Simulation summary

the tantalum cobalt phosphide Ta5Co4P4 in I4/m, tetragonal was studied in r2SCAN, where its Ta 5d PDOS at EF (states/eV/Ta atom) equals 0.45, its Co 3d PDOS at EF (states/eV/Co atom) equals 1.00 and its P 3p PDOS at EF (states/eV/P atom) equals 0.077.

the scandium manganese cobalt phosphide ScMnCoP2 in I-4m2, tetragonal was studied in r2SCAN, where its small-sphere absorption in water over the 400–700 nm range equals 14 μm²/μm³ and its small-sphere absorption in water over the 700–1350 nm range equals 7.1 μm²/μm³.